DFT results

We ran r²SCAN+D3(BJ)-ATM on MgY3Cu8 intermetallic in Cm, monoclinic and found that its density of states within about 0.4 eV of the Fermi energy is 0.559 states/eV per atom.
We ran rMS-RPBEl on Al_Si in CaRuPtSi2 (calcium ruthenium platinum silicide) in I-4m2, tetragonal (1 in 10) and found that its density of states within about 0.4 eV of the Fermi energy is 0.353 states/eV per atom.
We ran HISS on the (010) surface of TiTa2Se4 in C2/m (8.5 Å film) and found that its IP is 4.7 eV.
When Mg2AgGaS4 in I-42m is calculated with LDA, the optical transition energy (median) is 6.087 eV.
We ran PBEsol on the (100) surface of KGeNO in Pca21 (5.7 Å film) and found that its calculated band-gap energy is 2.2 eV.
When a (001)-oriented slab of TiGe (titanium germanide) (about 9 Å thick, with Zr for the outermost Ti) is calculated with HSE06, the calculated band-gap energy is 0.0 eV.
We ran MACE-MPA-0 (machine-learned potential) on neutral V_Zr (site 3 of 3) in Zr5P2S4 in R-3m, rhombohedral (33-atom cell, from the pure elements) (remark: doubtful: it includes the strain energy of another functional's geometry) and found that its formation enthalpy is 4.7 eV.
When neutral Bi_In (4-fold site) in Au2In2SnBi intermetallic in R3m, rhombohedral (24-atom cell) is calculated with r2SCAN, the density of states within about 0.4 eV of the Fermi energy is 0.384 states/eV per atom.
We ran HISS on a (10-10)-oriented surface of SrPd2In intermetallic in P63/mmc, hexagonal (11.9 Å film) and found that its calculated band-gap energy is 0.0 eV.
We ran r2SCAN on Sr2GeTe4 in Ama2, orthorhombic and found that its a-axis lattice constant is 11.20 Å, its b is 11.39 Å and its lattice constant c is 7.989 Å.
When a (110)-oriented surface of Al2CS in I-42d, tetragonal (10.6 Å film) is calculated with PBEsol, the IP is 5.3 eV.
When neutral V_N (site 1 of 3) in Ti8C3N5 in P-1, triclinic (32-atom cell, from the pure elements) is calculated with HSE06 (remark: doubtful: it includes the strain energy of another functional's geometry), the formation enthalpy is 2.7 eV.
When Sr3CaO4 (strontium calcium oxide) in Pm-3m, cubic is calculated with HSE06, the isotropic Poisson ratio (VRH) is 0.232, the polycrystalline longitudinal sound velocity is 6.266 km/s, the S-wave velocity of the polycrystalline material is 3.703 km/s and the Debye temperature from elastic constants is 480.1 K.
When Na2LiRhH6 (sodium lithium rhodium hydride) in Fm-3m, cubic is calculated with PBEsol, the a-axis lattice constant is 7.190 Å, the crystallographic density D_x is 2.893 g/cc, the nearest-neighbor distance averaged over all atoms is 1.860 Å and the mean interatomic distance between sodium and its 12 nearest neighbouring atoms is 2.546 Å.
We ran r²SCAN+SOC on the (10-10) surface of Zr2NiP2 in P63/mmc (9.7 Å film) and found that its density of states within about 0.2 eV of the Fermi energy is 0.392 states/eV per atom.
When W substituting for Ti in ZrTiPd2Cu2Al2 in P-4m2 (1 in 4) is calculated with r²SCAN+SOC, the density of states within about 0.4 eV of the Fermi energy is 0.341 states/eV per atom.